Simulation summary

Formula & Space group & System & Theory & Remark & Result \\
\hline
L10 AuCu & P4/mmm, No. 123 & - & r2SCAN meta-GGA & - & DOS near E$_F$ (about ±0.4 eV) 0.264 states/eV per atom \\
Ti$_6$CrMn$_5$ & Cmmm, No. 65 & - & r2SCAN meta-GGA & doubtful & magnetization M 0.57 μB/atom \\
Pb$_6$SeS$_3$Te$_2$ & C2, No. 5 & - & r2SCAN meta-GGA & doubtful & CBM effective mass 0.17 mₑ \\
PbSe$_2$ (lead diselenide) & I4/mcm, No. 140 & (100) surface, d$_{slab}$ = 9.6 Å & r2SCAN meta-GGA & - & average distance from each atom to its closest neighbor 2.613 Å; vertical distance between the film's topmost and bottommost nuclei 7.937 Å; minimum nearest-neighbour distance 2.369 Å \\
BaIrNiCu & R3m, No. 160 & - & MACE-MPA-0 (machine-learned potential) & - & bulk modulus B 78 GPa \\
DyAgSb$_2$ (100) & P4/nmm, No. 129 & d$_{slab}$ = 4.3 Å & DFT (PBEsol) & - & surface energy γ 0.85 J m-2 \\
SrCaGe$_4$O$_{10}$ & P1, No. 1 & - & rigid-ion Morse (force field) & doubtful & bulk modulus B 138 GPa \\
MgScPtCu & F-43m, No. 216 & platinum-site nickel, 1 out of 8 & HSE06 hybrid DFT & - & substitutional energy 2.02 eV \\